First-principles data

Calculations on tetragonal InPd2Ca5 (I4/mcm, No. 140) with r²SCAN yield a volume of 28.2 Å³ per atom.
With r²SCAN, we obtain for MgMn5Se6 (C2/m) an electron density of states mass of 1.0 m_e, an effective density of conduction states at 300 K of 2.5e+19 per cm³, a distance to the next conduction band of its spin of 0.01 eV, a hole mass of 0.49 m_e, a hole density of states mass of 1.0 m_e and an effective density of valence states at 300 K of 2.5e+19 per cm³.